First-principles data

Sc4AsSb3 (Cmmm) was studied in PBEsol, where its N(E) within ~0.4 eV of EF equals 0.215 states/eV per atom. the Sr₄Ba₅(100) surface (I4/mmm) (14.3 Å thick) was studied in vdW-DF-cx, where its E_vac − EF equals 0.75 eV. Within PET-OMat-S (machine-learned potential), PdYMg₂ (Cmcm) is found to have a Voigt–Reuss–Hill shear modulus of 22.75 GPa, a VRH Young's modulus of 60.41 GPa, a Poisson's ratio (Voigt–Reuss–Hill average) of 0.328, a polycrystalline longitudinal sound velocity of 4.414 km/s, a transverse elastic wave velocity in the polycrystal of 2.235 km/s and a Debye temperature derived from elastic moduli of 265.3 K. Within PET-OMAD-S (machine-learned potential), Au₇Cu₂ (P3̄1m) is found to have a mean atomic volume of 15.9 A^3/atom. the InAu₃Sc₄(112̄0) surface (R3̄m) (4.8 Å thick) was studied in SOGGA, where its N(E) within ~0.2 eV of EF equals 1.096 states/eV per atom. An As dopant on a Ge site (AsGe) (site 1 of 3) in SnGe₇ (R3) (1 out of 28) was studied in LDA, where its substitution energy E_sub equals 0.02 eV. A neutral Mg vacancy (site 1 of 3) in Mg5Pt6Al (Immm) (24-atom cell, from the pure elements) was studied in SCAN+rVV10 (remark: doubtful: it includes the strain energy of another functional's geometry), where its energy of formation equals 2.93 eV. Within r2SCAN, the Al₃NiPt₂Hf₃(101̄0) surface (P6̄2m) (18.3 Å thick) (remark: doubtful) is found to have a N(E) within ~0.2 eV of EF of 0.426 states/eV per atom. Within PET-OMAD-S (machine-learned potential), the TiAlSiN(101̄0) surface (P6₃mc) (12.3 Å thick) (remark: doubtful: the cells may differ in a second way, such as a distortion that only some of them made, so their differences needn't come from the stated change) is found to have a surface energy γ of 1.51 J/m². the Al₃Cu₃Ir₂(112̄0) surface (P3m1) (8.3 Å thick) was studied in r2SCAN, where its mean nearest-neighbor separation equals 2.442 Å, its film thickness t from the outermost nuclear positions equals 6.329 Å and its shortest nearest-neighbor distance equals 2.357 Å. Within r2SCAN, a Sb dopant on a N site (SbN) (site 6 of 8) in ScYN₂ (Pmm2) (1 out of 16) is found to have a substitution energy E_sub of 7.72 eV. Within r2SCAN+D3(BJ), a two-dimensional (2D) nanosheet of VSe₂ (P6̄m2) (thickness of 2 layers) is found to have a CBM depth below vacuum of 5.27 eV. the Pb₄GeTe₅(100) surface (I4) (15.0 Å thick) was studied in HISS, where its CBM depth below vacuum equals 3.63 eV. MnTa₃ (P4/mmm) was studied in r2SCAN, where its N(E) within ~0.4 eV of EF equals 0.660 states/eV per atom. Within PBEsol, a Fe dopant on a Ni site (FeNi) (next to 7 Al, 1 Cu and 6 Ni) in Al₅CuNi₆ (C2/m) (1 out of 12) is found to have a N(E) within ~0.4 eV of EF of 0.545 states/eV per atom. Within optB86b-vdW, the GaCu₂Ti₃(110) surface (P4/mmm) (7.9 Å thick) (remark: doubtful: it includes the strain energy of another functional's geometry) is found to have a surface energy γ of 1.95 J/m². Within r2SCAN+D3(BJ)+SOC, Ir₃PdCa₆Sr₄ (P1) (remark: doubtful: it includes the strain energy of another functional's geometry) is found to have a formation energy of -0.26 eV/atom. RhZrMg (P4/nmm) was studied in r2SCAN, where its cell length a equals 3.265 Å and its c equals 10.24 Å. A neutral missing N atom (VN) (3-fold site) in Zn₃LaN₃ (P6₃/mmc) (42-atom cell, μi = μi(pure element)) was studied in BLYP (remark: doubtful: it includes the strain energy of another functional's geometry), where its energy of formation equals 3.01 eV. Hf3WC4 (C2/m) was studied in r2SCAN+SOC, where its N(E) within ~0.4 eV of EF equals 0.203 states/eV per atom. A Si dopant on an Al site (SiAl) (site 1 of 3) in Al₉Mg₅ (R3̄m) (1 out of 36) was studied in r2SCAN+SOC, where its N(E) within ~0.4 eV of EF equals 0.388 states/eV per atom. The (010) surface of Mo2RuTe4 (P-1) (13.9 Å film) was studied in SCAN+rVV10 (remark: doubtful: it includes the strain energy of another functional's geometry), where its surface energy γ equals 0.39 J/m². ZnAg₅Mg₄ (P4/mmm) was studied in r2SCAN+SOC (remark: doubtful: it includes the strain energy of another functional's geometry), where its formation energy equals -0.18 eV/atom. Ag₂Te₂Se (C2/m) was studied in MACE-MPA-0 (machine-learned potential), where its formation energy equals -0.01 eV/atom. A Ca dopant on a Sr site (CaSr) in SnIn₂SrO₆ (R3) (1 out of 4) was studied in SevenNet-l3i5+D3(BJ) (machine-learned potential), where its substitution energy E_sub equals -0.32 eV. Ba2TiOF6 (Cc) was studied in LDA, where its theoretical largest Eg near the Fermi energy equals 3.876 eV and its theoretical electronic gap between occupied and empty levels equals 3.876 eV. ZrSiP₂ (Pm) was studied in PBEsol, where its bulk modulus K equals 127 GPa. the AlZn₇(100) surface (I4/mmm) (3.9 Å thick) was studied in HSE06 (remark: doubtful: it includes the strain energy of another functional's geometry), where its surface energy γ equals 0.92 J/m². the ZnRh₃Hf₄(100) surface (I4/mmm) (6.9 Å thick) was studied in r2SCAN (remark: doubtful: the cells may differ in a second way, such as a distortion that only some of them made, so their differences needn't come from the stated change), where its E_vac − EF equals 4.17 eV. N substituting for C (site 4 of 4) in Ta7VC8 (P-1) (1 in 16) was studied in r2SCAN, where its cell length a equals 3.138 Å, its lattice parameter b equals 5.425 Å, its c equals 10.38 Å, its average nearest-neighbor distance at the 6-coordinate dopant site equals 2.282 Å and its per-atom volume change ΔV/V0 equals -0.026 %. the BiInTe₂(112̄0) surface (R3m) (8.8 Å thick) was studied in HSE06, where its valence band maximum below the vacuum level equals 4.73 eV. sphalerite (ZnS) was studied in r2SCAN, where its bulk modulus K equals 80 GPa. Measurements on ZnS (F-43m) find a bulk modulus of 77.1 GPa (sphalerite, 298 K, adiabatic).